Simulation summary

formula  space group  system  functional  remark  result
an O vacancy holding one H in amorphous Ga-Sn-Zn oxide (Ga:Sn:Zn = 1:2:4)  -  mean over sites, Fermi level at the conduction band minimum, against ½O2 and ½H2  HISS  a learned potential made the glass; not checked against measurements; some of its traps are shallow in r2SCAN, and may ionise in a larger cell; at some sites another trap is over 1 eV lower  formation energy in charge state -1 3.70 eV
amorphous GeSe  -  reaction Ge-Se + H2O → Ge-OH + H-Se of one molecule with one Ge-Se bond, at one 2.4 Å bond picked for a low product, with the attacked Ge bonded to 4 Se, and the leaving Se to 2 Ge at an angle of 94° to the bond, before the molecule comes  r2SCAN+rVV10  a learned potential made the glass  partial charge of the attacked germanium from Bader analysis 0.96 e; Bader charge on the leaving Se atom -0.45 e
single Cr adatom at a square-microfacet (A-type) step on the Pd(111) surface  -  -  transition-state theory on PBEsol  the same calculation in r2SCAN+rVV10 missed its lab check on barriers  per-path rate constant for interlayer hopping down the step at 25 °C 80 s⁻¹; per-path rate constant for interlayer hopping down the step at 100 °C 10000 s⁻¹; per-path rate constant for interlayer hopping down the step at 250 °C 2.6e+06 s⁻¹; per-path rate constant for interlayer hopping down the step at 400 °C 5.5e+07 s⁻¹
rhombohedral Bi₃SbTe₆  No. 166  interstitial As atom, an ordered alloy, in the growth that favours it most, with chemical potentials relative to the elements of 0 eV for As  r2SCAN+rVV10 with HSE06 band edges  a lower state may be missing; not checked against measurements  defect formation energy at mid-gap 1.74 eV
SiF4 adsorbed on a free monolayer of MoS2, with one top S in 16 missing  -  coverage 0.72 per nm², intact  HSE06-D3//r2SCAN+rVV10  not checked against measurements  adsorption energy (negative if bound) -0.34 eV
SiH(CH₃)₃* → Si(CH₃)₃* + H* on Ru(0001) precovered with 9.8 O/nm²  -  1.02 nm² cell  r2SCAN+rVV10//rev-vdW-DF2  the same calculation in rev-vdW-DF2 missed its lab check on clean surfaces' barriers  forward barrier E_a,fwd, referenced to the adsorbed reactant 0.22 eV
SiO₂(101) (α-cristobalite, 4.9 single silanols/nm²)  -  reaction O-Ta(OEt)4* + H2O → O-Ta(OH)(OEt)3* + EtOH (co-reactant's ligand exchange; following O-H* + Ta(OEt)5 → O-Ta(OEt)4* + EtOH; the grafted Ta is bonded to one O and one OH of the surface), 1.63 nm² cell  r2SCAN+rVV10  -  vacuum-aligned highest occupied eigenvalue of the initial slab -6.57 eV; pre-reaction slab LUMO (vs. vacuum) -1.52 eV; outward dipole moment of the cell at the transition state relative to the unreacted surface 0.05 e Å
P21/c Hf₀.₅Zr₀.₅O₂ with 6.25% of the cations replaced by Er, charge-balanced by O vacancies at 1.56% site concentration  -  clamped to the polar phase's (001) plane at +2% biaxial strain, in its own lowest orientation, one quasi-random Hf15Zr15Er2O63 cell  DFT-LDA  not checked against measurements  energy relative to the polar orthorhombic Pca2_1 film -66.7 meV per formula unit
reaction SiH₄* → SiH₃* + H* on Si-terminated NiSi₂(111) precovered with 1.7 PF₃ per nm²  -  1.15 nm² cell  harmonic transition-state theory on RPBE//rev-vdW-DF2  an adsorbed state may be short-lived  log10 of the backward rate constant in site⁻¹ s⁻¹ at 300 °C and unit coverages -0.6
gaseous Mo(CO)4(py)⁻  -  doublet, anion of: tetracarbonyl(pyridine)molybdenum  ωB97X-D3(BJ)  -  Mo Hirshfeld charge 0.13 e; least positive net Hirshfeld charge on one coordinated CO -0.31 e; Hirshfeld charge of the most positive CO ligand -0.28 e; HPA charge on the py ligand 0.03 e; spin population (Hirshfeld) of the molybdenum atom 0.34; minimum Hirshfeld spin population of an individual coordinated CO -0.03
amorphous In-Ga-Zn oxide (In:Ga:Zn = 1:4:1)  -  In atom (with a share of the trapped electrons; neighbours O at 2.22, 2.31, 2.32 and 2.45 Å; nearest metal In at 2.84 Å; 3.53 Å from the defect) at interstitial H (charge -1; as a hydroxyl; nearest metals Zn at 2.7 Å, In at 2.7 Å, In at 3.1 Å, Zn at 3.2 Å and Ga at 3.3 Å)  HSE06 on r2SCAN geometries  such values missed their lab check, which had only other elements; a learned potential made the glass; metals trap two of the electrons, and in HSE06 such forms are almost never as stable as charge +1  indium-115 quadrupolar coupling C_Q -346 MHz; EFG asymmetry parameter η 0.53
zb-ZnS(110), bare  -  etch step *Zn + *SH + HBr(g) → *Zn-Br + H2S(g) (HBr turning SH into H2S; once the site has reacted with 1 HBr), 1.22 nm² cell  transition-state theory on r2SCAN+rVV10  not checked against measurements; a higher saddle may lie on the way; a lower path may exist; the barrier may be largely the molecule's release from another site; the saddle may be that of another motion  log10 of the rate per vacant site in s⁻¹ for barrier crossing from the gas phase, 1 Torr and 250 °C -0.1; log10 of the rate per vacant site in s⁻¹ for barrier crossing from the gas phase, 1 Torr and 600 °C 1.3; log10 of the rate constant (s⁻¹) from the adsorbed state at 25 °C -3.3; log10 of the rate constant (s⁻¹) from the adsorbed state at 250 °C 3.9; log10 of the rate constant (s⁻¹) from the adsorbed state at 600 °C 7.7